Rh-on-Rh(211) thermal ALD (Rh(C5H4Et)(cod) → O<sub>2</sub> → H<sub>2</sub>), doses: 10 Pa for 2 s then 100 Pa for 10 s then 100 Pa for 10 s, with 5 s purges, cod: 1,5-cyclooctadiene by a mean-field microkinetic model on r²SCAN+rVV10//rev-vdW-DF2 (worse than guessing on published processes) (remark: this model missed its lab check; every site acts as a step edge in the model; the precursor already loosens a ligand as it lands; the model has no sink for the precursor's carbon, so any that stays limits growth; saturation is unsure, as dense layers rebuild the surface; the slab's lower magnetic state isn't used; no growth of Rh; that may be false, as this functional puts deposition too far uphill) → net Rh growth per cycle (100 °C) 0.016 atoms/nm²